crystal, symmetry, system, theory, remark, result
chalcopyrite-ordered InGaAs2(110), -, "As termination above InGa, from the bulk band edges", HSE06, -, electron affinity (EA) 4.38 eV
LaAlO3, No. 63, "La vacancy defect, Wyck. 4a, frac. coords. 0 0 0, most defect-favoring growth limit", r²SCAN with HSE06 band edges, -, formation energy ΔE_f with the Fermi level at the center of the bandgap 2.95 eV
AgCrF7, Pnma, "(001) surface, ending in 2 F (out of CrF2) over F, Cr (out of CrF2), F, 2 F, F, Ag, Ag, F, 2 F, F, CrF2, F, F and CrF2, from the bulk band edges", HSE06, -, electron affinity (EA) 8.07 eV
Cs2Ac2ZrSe6, No. 12, Ac-on-Cs antisite, r²SCAN+rVV10 with HSE06 band edges, further charges may be stable, (2+/+) charge transition level above the VBM 2.09 eV; (2+/+) charge transition level below the CBM 0.59 eV
C8H4CaO4, No. 14, -, r²SCAN+rVV10, -, vertical distance between the top and bottom atoms of a layer 12.69 Å; single-layer strain on separation from the parent crystal 0.0 %; bulk interlayer spacing 12.65 Å; shortest interlayer contact 2.45 Å
Sc6WO12(11-20), No. 148, "Sc termination above O, O, Sc and O, from the bulk band edges", HSE06, -, E_vac − E_VBM 5.95 eV
InAl3As4, No. 215, substitutional Si impurity at the Al site, r²SCAN with HSE06 band edges, further charges may be stable, free-to-bound emission linewidth at 300 K (hole capture in charge state -1) 0.59 eV
Ag2CdZn3Ga2S8, No. 1, "substitutional N impurity at the S site, 1a (0.85, 0.82, 0.74)", r²SCAN with HSE06 band edges, -, (0/−) charge transition level above the VBM 0.73 eV; (0/−) charge transition level below the CBM 1.93 eV
Ba3VAsO8, No. 166, disordered solid solution, r2SCAN, -, volume 15.8 Å³/atom
AgInP2O7(001), No. 14, "a half layer of In termination above Ag, O, 2 O, 2 O, O, O, P, P, P, P, O, O, 2 O, 2 O, O, Ag, 2 In and Ag", r2SCAN, -, vertical relaxation of surface indium (negative towards the centre of the slab) -1.42 Å
Cu2CdSnTe3.6S0.4, No. 121, disordered solid solution, HSE06, -, "band gap to the lowest conduction band at (0.5, 0.5, 0) on the Brillouin zone boundary 0.77 eV"
ferroelectric orthorhombic ZrO2, -, "substitutional S impurity at the O site, 4a (0.13, 0.43, 0.36)", r²SCAN with HSE06 band edges, -, number of unpaired electrons in the +4 charge state 0.00; number of unpaired electrons in the +2 charge state 0.00; number of unpaired electrons in the 0 charge state 0.00; number of unpaired electrons in the -2 charge state 0.00; number of unpaired electrons in the -3 charge state 1